Within r²SCAN, K4BiIn3O8 (R-3m) is found to have a mean electron effective mass of 0.54 electron masses.
potassium yttrium bismuth telluride (K3YBi2Te6) (C2/m, no. 12) was studied in r2SCAN+rVV10, where its mean electron effective mass equals 0.45 electron masses.